- C40 VSi$_{2}$: DFT-LDA density of states within about 0.4 eV of the Fermi level 0.468 states/eV per atom
- Fr$_{2}$AsCl$_{5}$ in I4mm: HSE06 hybrid DFT calculated widest gap near the Fermi level 4.209 eV, calculated gap between filled and empty levels 4.209 eV
- PbTi$_{2}$O$_{5}$ in Pmmn, neutral Pb vacancy (VPb), 32-atom supercell, elemental reference states: MACE-MPA-0 (machine-learned potential) formation energy 3.42 eV
- GaAl$_{2}$N$_{3}$ in Cc, (0 1 0) facet, 4.7-Å-thick slab: rev-vdW-DF2 ionization potential 5.39 eV
- WSTe in F-43m, (001) surface, 15.2 Å film: SCAN+rVV10 (remark: doubtful: it includes the strain energy of another functional's geometry) surface energy 0.60 J/m2
- Fe$_{6}$Co in R$\bar{3}$m, (0001) facet, 17.0-Å-thick slab: BEEF-vdW (remark: doubtful: it includes the strain energy of another functional's geometry) surface energy 2.75 J/m2
- Mg$_{2}$Al$_{2}$Se$_{5}$ in P$\bar{3}$m1, atomically thin sheet, 1-layer: r2SCAN+D3(BJ) ionization potential 5.14 eV
- Ca$_{4}$S$_{3}$ in R$\bar{3}$m, (11$\bar{2}$0) facet, 9.9-Å-thick slab: r2SCAN+D3(BJ)-ATM density of states within about 0.2 eV of the Fermi level 0.314 states/eV per atom
- LaPt$_{2}$PdSi$_{2}$ in P$\bar{3}$m1: DFT (PBEsol) calculated band gap 0.00 eV
- La$_{3}$RuSn in P2$_{1}$/m, (0 1 0) facet, 3.6-Å-thick slab: HISS work function 2.21 eV
- HfCu$_{2}$Al in P6$_{3}$/mmc, Sn-on-Al substitution (SnAl), substitution level 1/8: optB88-vdW (remark: doubtful: it includes the strain energy of another functional's geometry) substitution energy 0.96 eV
- LuSi$_{2}$NbO$_{8}$ in I$\bar{4}$, neutral Si vacancy (VSi) (site 1 of 2), 60-atom supercell, elemental reference states: HSE06 hybrid DFT formation energy 13.09 eV
- ThCuPO in P4/nmm: r2SCAN meta-GGA density of states within about 0.2 eV of the Fermi level 0.036 states/eV per atom
- FeIrGa in P$\bar{6}$2m: DFT (PBEsol) (remark: without LO-TO splitting) highest zone-center phonon 257 cm-1
- Ti$_{2}$Ru$_{3}$Ga in P$\bar{3}$m1, (10$\bar{1}$0) facet, 11.1-Å-thick slab: r2SCAN meta-GGA work function 4.11 eV
- CaAuAl$_{2}$ in Cmcm, In-on-Al substitution (InAl), substitution level 1/16: PET-OMAD-S (machine-learned potential) substitution energy 0.09 eV
- SnHgS2 in P-3m1, Ge substituting for Sn, 1 in 9: r2SCAN meta-GGA calculated gap between filled and empty levels 0.198 eV, calculated widest gap near the Fermi level 0.220 eV
- BaCdSe2O8 in P-1: HSE06 hybrid DFT calculated band gap 5.03 eV
- KAs in P2$_{1}$2$_{1}$2$_{1}$, (0 0 1) facet, 11.5-Å-thick slab: DFT (PBEsol) ionization potential 2.05 eV
- Rh$_{4}$Pt$_{5}$, thin film exposing the (110) face, ≈12-Å-thick layer, film plane {100} in the underlying cubic frame, outermost Pt exchanged for Ir: DFT (PBEsol) work function 5.56 eV
- AgAu$_{5}$In$_{2}$ in C2: MACE-MPA-0 (machine-learned potential) (remark: doubtful: the cell and its end members may not have kept one structure) energy of mixing from Ag3In and Au3In in the I4/mmm structure -17.58 meV/atom
- SrInAlTe$_{4}$ in P4/nbm: PET-OMat-S (machine-learned potential) lowest optical phonon at the zone centre (negative if imaginary) 39.44 cm⁻¹
- Hf2ZrNi4Si4 in C2/m, neutral Ni-on-Si antisite (9-fold site), 33-atom cell: r2SCAN+rVV10 density of states within about 0.4 eV of the Fermi level 0.463 states/eV per atom
- LiH$_{2}$OCl in Pmma, Br-on-Cl substitution (BrCl), substitution level 1/8: r2SCAN meta-GGA substitution energy 0.45 eV